Computed values

Within r2SCAN, orthorhombic Y3ZrN4 in Cmmm is found to have a square root of the Fermi-surface average of v_F² of 9.20 10⁵ m/s, a plasma energy along the a direction of 4.90 eV, a b-axis plasma frequency of 4.67 eV and a plasma frequency along the c axis of 5.02 eV.
rhombohedral CdAlSbTe in R3m was studied in MPB, on r²SCAN with the gap of HSE06, where its min. pitch of two adjacent waveguides operating at 1550 nm equals 1210 nm.